With PBEsol, we obtain for Ca2HgO3 (Immm) a Voigt–Reuss–Hill shear modulus of 31.76 GPa, an E_Hill of 87.43 GPa, a ν_H of 0.377, a v_L (polycrystal) of 4.917 km s⁻¹ and a polycrystalline shear wave velocity of 2.187 km s⁻¹.
Calculations on Ag7Ni (C2/m) with EAM (force field) yield a Voigt–Reuss–Hill shear modulus of 33.54 GPa, an E_Hill of 91.28 GPa, a ν_H of 0.361, a v_L (polycrystal) of 3.880 km s⁻¹, a polycrystalline shear wave velocity of 1.810 km s⁻¹ and a Debye temperature Θ_D from the average sound velocity of 238.3 K.
With MACE-MPA-0 (machine-learned potential), we obtain for Al3SiCP2N (Cm) a Voigt–Reuss–Hill shear modulus of 51.35 GPa, an E_Hill of 133.5 GPa, a max. Γ phonon freq. (computed cell) of 587.4 cm^-1, a total energy with respect to the Pm configuration with 62% unlike-atom pairs of 129.6 meV atom⁻¹, a ν_H of 0.300 and a hardness (Vickers, empirical estimate) of 7.754 GPa.
Calculations on Ba4Ga6O12S (I-43m) with SevenNet-l3i5+D3(BJ) (machine-learned potential) yield a Voigt–Reuss–Hill shear modulus of 18.61 GPa, an E_Hill of 51.24 GPa, an elastic modulus C11 of 85.83 GPa, an elastic modulus C12 of 60.58 GPa, an elastic modulus C44 of 24.15 GPa and a ν_H of 0.376.
Calculations on Au2PSe (R-3m) with PET-MAD-S 1.6 (machine-learned potential) yield a Voigt–Reuss–Hill shear modulus of 20.32 GPa, an E_Hill of 57.52 GPa, an elastic modulus C11 of 145.6 GPa, an elastic modulus C12 of 91.87 GPa, an elastic modulus C13 of 105.7 GPa and an elastic modulus C33 of 124.6 GPa.
With PBEsol, we obtain for HgZn4S3Se2 (Imm2) a Voigt–Reuss–Hill shear modulus of 27.04 GPa, an E_Hill of 71.78 GPa, a ν_H of 0.327, a v_L (polycrystal) of 4.370 km s⁻¹ and a polycrystalline shear wave velocity of 2.213 km s⁻¹.
With LDA, we obtain for ScSeS (P-1) a Voigt–Reuss–Hill shear modulus of 38.86 GPa, an E_Hill of 97.55 GPa, a ν_H of 0.255, a v_L (polycrystal) of 5.200 km s⁻¹, a polycrystalline shear wave velocity of 2.981 km s⁻¹ and a Debye temperature Θ_D from the average sound velocity of 364.8 K.
With PET-OMat-S (machine-learned potential), we obtain for Mn2Pd8Ga (C2/m) (remark: not the ground state) a Voigt–Reuss–Hill shear modulus of 42.52 GPa, an E_Hill of 115.8 GPa, a ν_H of 0.362, a v_L (polycrystal) of 4.374 km s⁻¹, a polycrystalline shear wave velocity of 2.035 km s⁻¹ and a Debye temperature Θ_D from the average sound velocity of 275.7 K.
Calculations on Be2SnGePAs3 (P1) with PET-OMat-S (machine-learned potential) yield a Voigt–Reuss–Hill shear modulus of 44.99 GPa, an E_Hill of 109.8 GPa, a ν_H of 0.221, a v_L (polycrystal) of 5.208 km s⁻¹, a polycrystalline shear wave velocity of 3.118 km s⁻¹ and a Debye temperature Θ_D from the average sound velocity of 373.1 K.
Calculations on Fe5CoNi6 (Immm) with PET-OMat-S (machine-learned potential) yield a Voigt–Reuss–Hill shear modulus of 85.06 GPa, an E_Hill of 219.6 GPa, a ν_H of 0.291, a v_L (polycrystal) of 5.800 km s⁻¹, a polycrystalline shear wave velocity of 3.150 km s⁻¹ and a Debye temperature Θ_D from the average sound velocity of 468.4 K.
With PET-OMat-S (machine-learned potential), we obtain for Cr4MgGa (P4/nmm) (same cell size and shape as Cr4AlGa) a Voigt–Reuss–Hill shear modulus of 74.95 GPa, an E_Hill of 196.5 GPa, an elastic modulus C11 of 281.5 GPa, an elastic modulus C12 of 127.9 GPa, an elastic modulus C13 of 122.9 GPa and an elastic modulus C33 of 251.5 GPa.
With PET-MAD-S 1.6 (machine-learned potential), we obtain for LaAgPb (P63mc) a Voigt–Reuss–Hill shear modulus of 26.18 GPa, an E_Hill of 68.55 GPa, an elastic modulus C11 of 100.3 GPa, an elastic modulus C12 of 61.20 GPa, an elastic modulus C13 of 37.14 GPa and an elastic modulus C33 of 79.01 GPa.
With PET-MAD-S 1.6 (machine-learned potential), we obtain for TiTa2Mo (Pm-3m) a Voigt–Reuss–Hill shear modulus of 52.19 GPa, an E_Hill of 139.6 GPa, a max. Γ phonon freq. (computed cell) of 234.9 cm^-1, an energy relative to the ordered Fm-3m structure of -2.347 meV atom⁻¹, a ν_H of 0.337 and a v_L (polycrystal) of 4.182 km s⁻¹.
With PET-OMat-S (machine-learned potential), we obtain for BaRhSi (P213) a Voigt–Reuss–Hill shear modulus of 19.85 GPa, an E_Hill of 54.39 GPa, an elastic modulus C11 of 94.47 GPa, an elastic modulus C12 of 57.53 GPa, an elastic modulus C44 of 20.82 GPa and a ν_H of 0.370.
Calculations on Rb3KIn4P4H4 (R3m) with PET-OMAD-S (machine-learned potential) yield a Voigt–Reuss–Hill shear modulus of 18.47 GPa, an E_Hill of 45.99 GPa, an elastic modulus C11 of 67.58 GPa, an elastic modulus C12 of 27.51 GPa, an elastic modulus C13 of 14.38 GPa and an elastic modulus C33 of 38.56 GPa.
With PET-OMat-S (machine-learned potential), we obtain for FeIr2Ga3 (P4/mmm) a Voigt–Reuss–Hill shear modulus of 85.42 GPa, an E_Hill of 223.5 GPa, an elastic modulus C11 of 323.9 GPa, an elastic modulus C12 of 123.3 GPa, an elastic modulus C13 of 133.5 GPa and an elastic modulus C33 of 317.4 GPa.
With MACE-MPA-0 (machine-learned potential), we obtain for InGa5P2As4 (P3m1) a Voigt–Reuss–Hill shear modulus of 32.32 GPa, an E_Hill of 83.37 GPa, an elastic modulus C11 of 108.6 GPa, an elastic modulus C12 of 47.81 GPa, an elastic modulus C13 of 34.55 GPa and an elastic modulus C33 of 145.8 GPa.
Calculations on FeAgCu2 (I-4m2) with MACE-MPA-0 (machine-learned potential) yield a Voigt–Reuss–Hill shear modulus of 42.06 GPa, an E_Hill of 114.0 GPa, an elastic modulus C11 of 156.5 GPa, an elastic modulus C12 of 121.9 GPa, an elastic modulus C13 of 114.8 GPa and an elastic modulus C33 of 162.9 GPa.
Calculations on In2GaAlSb4 (R3m) with PET-OMAD-S+D3(BJ) (machine-learned potential) yield a Voigt–Reuss–Hill shear modulus of 22.05 GPa, an E_Hill of 57.46 GPa, an elastic modulus C11 of 81.65 GPa, an elastic modulus C12 of 32.43 GPa, an elastic modulus C13 of 29.39 GPa and an elastic modulus C33 of 91.34 GPa.
Calculations on In3GaAsSb3 (R3m) with PET-OMat-S (machine-learned potential) yield a Voigt–Reuss–Hill shear modulus of 19.50 GPa, an E_Hill of 50.19 GPa, an elastic modulus C11 of 69.93 GPa, an elastic modulus C12 of 27.26 GPa, an elastic modulus C13 of 20.95 GPa and an elastic modulus C33 of 74.77 GPa.
Calculations on CsGeS3 (P-1) with PET-OMat-S (machine-learned potential) yield a Voigt–Reuss–Hill shear modulus of 8.79 GPa, an E_Hill of 22.56 GPa, a ν_H of 0.284, a v_L (polycrystal) of 3.005 km s⁻¹, a polycrystalline shear wave velocity of 1.650 km s⁻¹ and a Debye temperature Θ_D from the average sound velocity of 174.2 K.
With SevenNet-0 (machine-learned potential), we obtain for Ta2AlWN2 (P21/m) a Voigt–Reuss–Hill shear modulus of 78.68 GPa, an E_Hill of 211.4 GPa, a ν_H of 0.344, a v_L (polycrystal) of 4.941 km s⁻¹, a polycrystalline shear wave velocity of 2.412 km s⁻¹ and a Debye temperature Θ_D from the average sound velocity of 349.5 K.
Calculations on Mg2Pt9Pd (P4/mmm) with PET-OMat-S (machine-learned potential) yield a Voigt–Reuss–Hill shear modulus of 68.26 GPa, an E_Hill of 183.1 GPa, an elastic modulus C11 of 250.7 GPa, an elastic modulus C12 of 169.6 GPa, an elastic modulus C13 of 158.3 GPa and an elastic modulus C33 of 258.5 GPa.
With r²SCAN+rVV10, we obtain for TlPb2F5 (I4/mmm) (same cell size and shape as CsPb2F5) a Voigt–Reuss–Hill shear modulus of 16.07 GPa, an E_Hill of 40.85 GPa, an elastic modulus C11 of 98.24 GPa, an elastic modulus C12 of 35.31 GPa and an elastic modulus C13 of 7.31 GPa.